When tetragonal Hf-Nb-Mo compound HfNbMo4 in P4mm is calculated with DFT-r2SCAN, the theoretical density is 10.81 g/cm³, the formation energy ΔE_cp relative to the most competing phases is 72 meV per atom, the cohesive energy E_c is 5.95 eV/atom and the DOS at the Fermi level is 0.68 per eV per atom.

We ran anisotropic Eliashberg theory in PBEsol on cubic Zr6BiSb (zirconium bismuth antimonide) in Pm-3 and found that its critical temperature within the anisotropic Migdal–Eliashberg formalism is 12.2 K.

When tetragonal ordered Ba0.5Sr0.5Al4 in P4/mmm is calculated with DFT-r2SCAN, the flat-surface absorptance averaged over the solar spectrum is 40 %, the Q_LSP (−ε′/ε″) at 633 nm is 0.00, the R at 633 nm is 60 %, the visible light transmittance of a film 10 nm thick is 13 % and the reflectivity difference ΔR between polarisations at λ = 633 nm is 1 points.

We ran r2SCAN, for the best-conducting or the mean polarisation on orthorhombic SrRhSi (strontium rhodium silicide) in Pnma (remark: above a zero of ε1 at 0.82 eV that is too damped to count) and found that its lowest plasmon energy for the most conductive or the average polarisation is 14.56 eV.

We ran r2SCAN+rVV10 on Cr2S3 in R-3c and found that its maximum local magnetic moment is 2.77 Bohr magnetons, its saturation magnetization is 0.83 T and its magnetic energy difference ΔE = E_other − E_FM (lowest-energy other order) is 20.8 meV per magnetic atom. Measurements on Cr2S3 (β, R-3) find an ordered moment of 1.82 μB (for Cr, 4.2 K, Cr III site).

When Li2PO2N in Cmc21 is calculated with DFT-r2SCAN, the formation enthalpy is -2.05 eV/atom.

When rhombohedral Ca2Ag2I (calcium silver iodide) in R-3m is calculated with r2SCAN+rVV10, the mean atomic volume is 29.6 Å³ per atom.

When beta-Li2TiO3 in C2/c is calculated with a learned potential, Reuss's bound at 300 K, on a structure that the potential relaxed and DFT didn't, the bulk modulus in the Reuss approximation at 300 K computed with a machine-learned force field is 106.6 GPa.

When triclinic PdSeBr2 in P-1 is calculated with r2SCAN+rVV10, the hole effective mass in the heaviest direction is 5.74 m0, the splitting between the top two valence bands at the VBM is 0.07 eV, the smallest vertical gap to the next band up among states near the conduction band edge is 0.01 eV, the minimum VB1–VB2 splitting over states near the VBM is 0.01 eV and the mean conduction-band effective mass parallel to the layers is 0.71 m0.

We ran DFT-r2SCAN on orthorhombic Ag-Ga compound Ag3Ga in Pmmn and found that its theoretical E_gap is 0.00 eV.

We ran DFT-r2SCAN on UO3 in Pm-3m and found that its total magnetic moment per atom is 0.00 μ_B/atom.

When Ba2MgCl6 in Fm-3m (temperature: 600, doping: 21) is calculated with a relaxation time of 10 fs in r2SCAN with spin-orbit coupling, the doping-optimized n-type power factor at 600 K for a 10 fs scattering time is 16.2 μW/(cm K²) and the p-type power factor maximised over carrier concentration at 600 K for a 10 fs scattering time is 65.9 μW/(cm K²).